Compound  Space group  Functional  Hill shear modulus [GPa]  Isotropic Young's modulus in the Voigt–Reuss–Hill (VRH) scheme [GPa]  c11 [GPa]  c12 [GPa]  c44 [GPa]  Hill-averaged Poisson ratio
Sc4NiMgO8  F-43m  PET-OMat-S (machine-learned potential)  64.20  167.6  201.0  114.3  83.54  0.305